Calculations on a (1 1 0) slab of FeCo3 [P4/mmm, No. 123] (FeCo3-terminated, with FeCo3 beneath) with DFT-r2SCAN yield a surface energy of 2.59 J/m2.
With DFT-r2SCAN, we obtain for the (110) surface of Al2TiO5 [Cmc21] (ending in 2 O over O) a surface energy of 1.11 J/m2.
With DFT-r2SCAN, we obtain for the (010) surface of Sr2Mg3Cu2 [C2/m] (ending in Sr2Mg3Cu2 over Sr2Mg3Cu2) a surface energy of 0.73 J/m2.
Calculations on a (3 1 1) slab of LaMg3Zn2 [C2/m, No. 12] (Zn-terminated, with Zn and La2Mg6 beneath) with DFT-r2SCAN yield a surface energy of 0.87 J/m2.
With DFT-r2SCAN, we obtain for the (0001) surface of NiAs-type IrSn [P63/mmc] (ending in half a plane of Ir over Sn) a surface energy of 2.02 J/m2.
Calculations on a (10-11) slab of MoFe2 Laves phase (terminated by half a plane of Fe, with 2 Fe beneath) with DFT-r2SCAN yield a surface energy of 2.70 J/m2.
With DFT-r2SCAN, we obtain for a (1 0 1) slab of MnB4 [Pnnm, No. 58] (B-terminated, with B and Mn beneath) a surface energy of 2.07 J/m2.
Calculations on a (1 0 0) slab of Hf2Nb2C3 [C2/m, No. 12] (terminated by half a plane of C, with Hf beneath) with DFT-r2SCAN yield a surface energy of 3.08 J/m2.
Calculations on a (1 3 1) slab of ScWO4 [Cmmm, No. 65] (O-terminated, with O and ScW beneath) with r²SCAN+U yield a surface energy of 1.41 J/m2.
Calculations on a (0 0 1) slab of Bi2Si2O7 [C2/m, No. 12] (terminated by half a plane of Bi, with 3 O beneath) with DFT-r2SCAN yield a surface energy of 0.52 J/m2.
With DFT-r2SCAN, we obtain for a (0 1 0) slab of Cu2ZnGeTeS3 [Cm, No. 8] (S-terminated, with Cu beneath) a surface energy of 0.49 J/m2.
With r²SCAN+rVV10, we obtain for a (0 0 1) slab of LiNO3·3H2O [Cmcm, No. 63] (terminated by half a plane of Li, with O beneath) a surface energy of 0.37 J/m2.
With DFT-r2SCAN, we obtain for a (0 0 1) slab of LaNiSi2 [Cmcm, No. 63] (LaNiSi2-terminated, with LaNiSi2 beneath) a surface energy of 1.35 J/m2.
With DFT-r2SCAN, we obtain for a (1 0 1) slab of K3Cu2F7 [I4/mmm, No. 139] (terminated by half a plane of K, with F, K and F beneath) a surface energy of 0.45 J/m2.
Calculations on the (021) surface of C6H5Br3Se [C2/c] (ending in H (out of HBr) over half a plane of C2H2Br2, H, C, C, Br (out of HBr) and H) with r²SCAN+rVV10 yield a surface energy of 0.15 J/m2.
With DFT-r2SCAN, we obtain for the (100) surface of Ag5(PO4)Te [P4/nmm] (ending in 2 Ag over O) a surface energy of 0.44 J/m2.